With the study of a defect in HSE06 (with r2SCAN+rVV10's lattice and size correction), we obtain for V_Te in ScAl₃Te₆ in P3̄1c a HSE06 donor ionization energy of 1.34 eV and a ΔE between deepest V_anion level and nearest band edge (HSE06) of 0.87 eV.
Calculations on Ag21Hg3Si7BO32 in R3 with DFT-r2SCAN yield a formation energy per atom of -1.18 eV/atom.
Calculations on LiPb₃SiSe₄Br₃ in P3m1 with DFT-HSE06 yield a magnetization M of 0.00 μB/atom.
Calculations on Li₆Mg₅Ni₁₄Cu₄Bi₁₆ in R3̄m with r2SCAN+rVV10 yield a formation energy ΔEcp relative to the most competing phases of 91 meV atom⁻¹ and a DOS at EF of 0.38 per eV per atom.
Calculations on Cs₃SbO₄ in Pmmn with DD-r2SCANH with spin-orbit coupling yield an Eg^dir − Eg (DD-r2SCANH) of 0.00 eV.
With RPA, on RPBE's structures, we obtain for the (001) facet of delta-FeAl₃Si₂ in Pbcn (sites: 1) an adsorption energy ΔE_ads of N at the random-phase approximation (RPA) level of -1.52 eV.
Calculations on ordered WTe₀.₅Se₁.₅ in P6̄m2 with DFT-HSE06 yield a theoretical smallest direct gap of 1.08 eV and a theoretical Eg (with SOC) of 0.76 eV.
Calculations on Be₂₇S₂₆ in F4̄3m with DFT-HSE06 yield a theoretical band gap of 2.81 eV.